Computed values

formula; symmetry; system; functional; volume per atom [Å^3/atom]
trigonal ordered ZnS0.5Te0.5; No. 156; ε_[0001] = +1.5%, uniaxial; Stillinger-Weber (force field); 24
TiMo2AlC2 MAX phase; -; -; HSE; 12